Simulation summary

Cl5Cs2In [No. 123], +1% strain along [100], no Poisson relaxation | DFT (LDA) (remark: doubtful) | hole mass (harmonic mean over directions) 1.859 m_e